Simulation summary

With PBEsol, we obtain for Au₃PS₄ [Pmn2₁] (remark: doubtful: it relaxed to a cell whose proportions differ from the given one's by over 8%) an average volume per atom of 22.2 Å^3/atom.